Calculated properties

Crystal	Theory	Remark	Migration barrier of the pair of substitutional Th and a vacancy on Ir sites (along [001]) [eV]	Migration barrier of the pair of substitutional Th and a vacancy on Ir sites (along [1-30]) [eV]	Migration barrier of the Th interstitial or interstitialcy (along [001]) [eV]	Migration barrier of the Th interstitial or interstitialcy (along [1-30]) [eV]
thorium diffusion along the Σ5 (310)[001] symmetric tilt grain boundary in fcc iridium	RPBE	the same calculation in r2SCAN missed its lab check	3.12	2.90	3.08	3.32